Simulation summary

crystal, symmetry, method, net magnetization [μB per atom]
Nb2O6SrTi2, P4/mmm, r2SCAN+U, 0.00